DFT results

Calculations on Tl2Pd9CoAs2 (Cmm2) with r2SCAN meta-GGA yield a ρ of 11.46 g/cm^3, a formation energy ΔEcp relative to the most competing phases of 64 meV atom⁻¹, a cohesive energy per atom of 3.96 eV per atom and a DOS at the Fermi level of 0.18 per eV per atom.
With r2SCAN+U, we obtain for V3Mn2Mg7O12 (P-1) a ρ of 4.43 g/cm^3 and a formation energy ΔEcp relative to the most competing phases of 33 meV atom⁻¹.
With r2SCAN+U, we obtain for Mg2CoSe3 (Cmc21) a ρ of 3.80 g/cm^3.
With r2SCAN meta-GGA, we obtain for Cu2Ca2Te3 (C2/m) a ρ of 5.24 g/cm^3, a formation energy ΔEcp relative to the most competing phases of 33 meV atom⁻¹, a cohesive energy per atom of 3.78 eV per atom and a DOS at the Fermi level of 0.01 per eV per atom.
Calculations on Nb2Fe2La2Ca3As2N6S (I4/mmm) with r2SCAN meta-GGA yield a ρ of 5.33 g/cm^3, a formation energy ΔEcp relative to the most competing phases of -1 meV atom⁻¹, a cohesive energy per atom of 5.46 eV per atom and a DOS at the Fermi level of 0.05 per eV per atom.
Calculations on ZnCu2O2 (P21) with r2SCAN meta-GGA yield a ρ of 6.14 g/cm^3, a formation energy ΔEcp relative to the most competing phases of 60 meV atom⁻¹, a cohesive energy per atom of 3.89 eV per atom and a DOS at the Fermi level of 0.02 per eV per atom.
Calculations on Ba2CuO2(BO3) (C2/m) with r2SCAN meta-GGA yield a ρ of 4.87 g/cm^3, a formation energy ΔEcp relative to the most competing phases of 66 meV atom⁻¹ and a cohesive energy per atom of 5.50 eV per atom.
Experiment gives Ho2(SO4)3 (phase not stated) a density of 3.83 g/cm³ (296 K, sample not very pure, pycnometry). With r2SCAN+rVV10, we obtain for Ho2(SO4)3 (Pbcn) a ρ of 3.86 g/cm^3 and a formation energy ΔEcp relative to the most competing phases of 17 meV atom⁻¹.
Experiment gives C (hexagonal (graphite), P63/mmc) a density of 2.25 g/cm³. Experiment gives C (phase not stated) a cohesive energy of 170 kcal/mol, or 7.37 eV per atom (heat of sublimation). Calculations on 3R graphite (carbon) (no spin) with r2SCAN+rVV10 yield a ρ of 2.28 g/cm^3, a cohesive energy per atom of 7.71 eV per atom and a DOS at the Fermi level of 0.002 per eV per atom.
Calculations on Ba8Ta9O27 (P4/mmm) with r2SCAN meta-GGA yield a ρ of 8.63 g/cm^3, a formation energy ΔEcp relative to the most competing phases of 30 meV atom⁻¹, a cohesive energy per atom of 6.92 eV per atom and a DOS at the Fermi level of 0.22 per eV per atom.
In the lab, HgSe (F-43m) shows a cohesive energy of 1.82 eV per atom (298 K). In the lab, HgSe (cubic, F-43m) shows a density of 8.21 g/cm³ (298 K). Calculations on cinnabar-type mercury selenide with r2SCAN+rVV10 yield a ρ of 8.89 g/cm^3, a formation energy ΔEcp relative to the most competing phases of -157 meV atom⁻¹ and a cohesive energy per atom of 1.98 eV per atom.
Calculations on TiYN (Cmm2) with r2SCAN meta-GGA yield a ρ of 5.09 g/cm^3, a formation energy ΔEcp relative to the most competing phases of 35 meV atom⁻¹, a cohesive energy per atom of 5.88 eV per atom and a DOS at the Fermi level of 0.45 per eV per atom.
With r2SCAN meta-GGA, we obtain for MnCrV4Nb2SiB4 (P4/mcc) a ρ of 6.57 g/cm^3, a formation energy ΔEcp relative to the most competing phases of 60 meV atom⁻¹, a cohesive energy per atom of 5.88 eV per atom and a DOS at the Fermi level of 0.37 per eV per atom.
As measured, Sc2Te3 (hexagonal) has a density of 5.29 g/cm³ (298 K). As measured, Sc2Te3 (phase not stated) has a cohesive energy of 4.38 eV per atom (heats of formation). Calculations on Sc2Te3 (R-3) with r2SCAN+rVV10 yield a ρ of 5.24 g/cm^3 and a cohesive energy per atom of 4.63 eV per atom.
Calculations on LiSiBO4 (R3) with r2SCAN meta-GGA yield a ρ of 2.82 g/cm^3, a formation energy ΔEcp relative to the most competing phases of 28 meV atom⁻¹ and a cohesive energy per atom of 6.14 eV per atom.
With r2SCAN+rVV10, we obtain for IrBiO3 (Cmcm) a ρ of 12.20 g/cm^3, a formation energy ΔEcp relative to the most competing phases of 93 meV atom⁻¹ and a cohesive energy per atom of 4.77 eV per atom.